DFT results

Within SevenNet-0 (machine-learned potential), PbSi3Ge4 [No. 156] (remark: doubtful: it relaxed to a cell whose proportions differ from the given one's by over 8%) is found to have a C44 of 7.25 GPa, a ν_VRH of 0.387, a speed of sound (longitudinal, polycrystalline) of 3.792 km/s, a polycrystalline shear wave velocity of 1.628 km/s and an elastic Debye temperature θD of 188.7 K.
Li2PbMoSe4 [Pmm2] (at 2 GPa) was studied in DFT-PBE, where its density of states within about 0.2 eV of the Fermi energy equals 0.324 states/eV per atom, its spin polarisation near the Fermi level equals 25.75 % and its largest atomic spin magnetic moment equals 1.312 Bohr magnetons.
hafnium germanate [No. 65] was studied in DFT-PBEsol, where its static dielectric constant ε0 equals 20.4.
Within DFT-PBEsol, PdNi3Ge2Si2 [No. 6] (ε_[001] = +1%, uniaxial) is found to have a d_max from Si to its first coordination shell of 2.827 angstrom and a ⟨ε⊥⟩ of -0.366 %.